First-principles data

[DD-r2SCAN] diamond cubic Si (Fd-3m), vacancy of Si next to interstitial F, net spin 1 μB at charge 0 and 2 μB at charge -1 (remark: a lower electronic state was found; the spin is unsure; from an extrapolated curve; such barriers missed their lab check, and real ones can be far lower): classical electron-capture energy barrier from the crossing of the configuration-coordinate curves, initial charge 0 = 0.01 eV